Formula & Case & Theory & Remark & Result \\
\hline
amorphous mixed oxide of indium, gallium and zinc in the atomic proportions 2:1:3 & In atom (neighbours O at 2.15, 2.17, 2.23, 2.24 and 2.26 Å; H at 1.74 Å; nearest metal Zn at 3.00 Å; 1.74 Å from the defect) at an O vacancy holding one H (charge -1; as H on metal; the missing O was bonded to 1 In, 1 Ga and 1 Zn; nearest metals Zn at 1.7 Å, Ga at 1.7 Å, In at 2.3 Å, In at 2.8 Å and Zn at 3.2 Å) & HSE06 ΔSCF on r2SCAN geometries & not checked against measurements; a learned potential made the glass; it may ionize in a larger cell; metals trap two of the electrons, and in HSE06 such forms are almost never as stable as charge +1; without the cell's charged background, about 0.2 eV higher per unit of positive charge & In 3d core-level binding energy shift relative to the In average in the defect-free film -0.96 eV \\
bare Cu(111) slab & Si atom (in SiH2; bonded to 2 H, and to 3 Cu of the surface) of the adsorbed product of the step SiH3* → SiH2* + H* (earlier: SiH4 dissociates at its bond to H), coverage 1.14 per nm² & PBEsol ΔSCF on r2SCAN+rVV10 geometries & its lab check passed, but had no case like this; the product may have lower forms & Si 2p3/2 binding energy (referenced to the Fermi level, calibrated to one measured line) 99.34 eV \\